Within r2SCAN, a neutral Sb vacancy (next to 1 Al, 1 Ga and 2 In) in In4GaAlSb6 (Pm) (24-atom cell, from the pure elements) is found to have a formation energy of 2.80 eV.
Within r2SCAN, SnGe2C3 (010) (Imm2) (H-terminated 15.0 Å slab) is found to have an ionization energy of 4.36 eV.
Within SCAN, β-LiGaO2 (010) (d_slab = 9.6 Å) is found to have an electron affinity of 3.51 eV.
Bi substituting for Sn in Cu3Sn (P63/mmc) (1 in 6) was studied in PBEsol, where its density of states within about 0.4 eV of the Fermi level equals 0.264 states/eV per atom.